Calculated properties

compound	case	method	remark	result
clean, distorted cubic TaN(100) surface	surface Ta atom (bonded to 5 N, and to In of the adsorbate; 0.7 Å below the adsorbate-free surface's top heavy atom) beside reacted InCl3 (split into Cl2In (on Ta) and Cl (on Ta)), at a coverage of 0.65/nm²	r2SCAN+rVV10	the thin slab distorts; the surface is metastable, as it has a lower form; other products may be lower	shortest bond length Ta-N 2.16 Å; longest bond length Ta-N 2.30 Å; bond length Ta-In (to the adsorbate) 3.13 Å
bare NiSi(010), in the setting Pnma, whose b is the shortest axis	Ta atom (bonded to 5 N) of intact adsorbed Ta(NMe2)5, coverage 0.44 per nm²	r2SCAN+rVV10	the thin slab distorts; the surface is metastable, as it has a lower form; at best metastable, as a reacted form is lower	shortest bond length Ta-N 1.94 Å; longest bond length Ta-N 2.21 Å; height above the adsorbate-free surface's top heavy atom 3.7 Å